## TlAuCl2 (I4/mcm)
r2SCAN+rVV10 results
compression modulus: 24 GPa

## TlCsCl₃ (Fm3̄m)
r2SCAN+rVV10 results
compression modulus: 23 GPa

## Lu2Ni2Sn (Immm)
r2SCAN results
compression modulus: 106 GPa

## AgNiCl3 (R-3)
r2SCAN results
compression modulus: 52 GPa

## IrRu₅Si₄ (P4/mmm), spin-paired calculation
PBE results
compression modulus: 268 GPa

## HgHf (Imma)
r2SCAN results
compression modulus: 114 GPa

## GdNiSi3 (Cmmm)
PBE results
compression modulus: 117 GPa

## CrTiB₃ (Cmcm)
PBE results
compression modulus: 271 GPa

## ZnBe₄Li (F4̄3m)
r2SCAN results
compression modulus: 95 GPa

## Tl2PbO2 (Pnma)
r2SCAN+rVV10 results
compression modulus: 27 GPa

## ZnLiP (F4̄3m)
r2SCAN+rVV10 results
compression modulus: 72 GPa

## beta-KTe
r2SCAN+rVV10 results
compression modulus: 15 GPa